{"formula": "orthorhombic LiMg2HgF8", "sg": "#65", "xc": "r2SCAN shifted to the HSE06 gap", "index of refraction along a at a wavelength of 589 nm": 2.86, "index of refraction along b at a wavelength of 589 nm": 1.61, "n (E ∥ c, λ = 589 nm)": 2.48}
{"formula": "BaNb4O11", "sg": "P6322", "xc": "r2SCAN", "average Bader volume of Ba [Å^3]": 22.6, "average Bader volume of Nb [Å^3]": 9.1, "average Bader volume of O [Å^3]": 13.6}
{"formula": "Sc3AuC", "sg": "Imma", "xc": "r2SCAN", "Sc 3d electron count per atom (filled states)": 1.8, "barycentre of the filled part of the Sc 3d band referenced to the Fermi energy [eV]": -1.92, "Au 5d electron count per atom (filled states)": 9.5, "barycentre of the filled part of the Au 5d band referenced to the Fermi energy [eV]": -4.84, "C 2p electron count per atom (filled states)": 3.6, "barycentre of the filled part of the C 2p band referenced to the Fermi energy [eV]": -2.27}
{"formula": "hexagonal ZrNb6Sn6", "sg": "#191", "xc": "r2SCAN", "average Bader volume of Zr [Å^3]": 17.8, "average Bader volume of Nb [Å^3]": 17.0, "average Bader volume of Sn [Å^3]": 25.6}
{"formula": "tetragonal Sn5PSe4", "sg": "#139", "xc": "r2SCAN+rVV10", "EFG tensor eigenvalue Vzz for P [×10²¹ V/m²]": -1.13, "EFG asymmetry parameter η at the P site": 0.00}
{"formula": "monoclinic Na3Y2PuO6", "sg": "#12", "xc": "r2SCAN", "calculated minimum direct band gap [eV]": 1.19, "calculated band gap including spin-orbit coupling [eV]": 1.06}
{"formula": "TiVSe3", "sg": "R-3", "xc": "r2SCAN", "average electron effective mass [m0]": 2.40}
{"formula": "tetragonal Mg4MnSe5", "sg": "#82", "xc": "r2SCAN+rVV10", "pressure coefficient of the band gap dE_g/dP [meV/GPa]": 65.0, "calculated volume deformation potential of the band gap aV [eV]": -3.37, "calculated volume deformation potential of the minimum direct band gap [eV]": -3.38, "d ln μ/d ln V of the magnetic moment μ": 0.02, "bulk modulus −V(∂P/∂V) [GPa]": 51.8}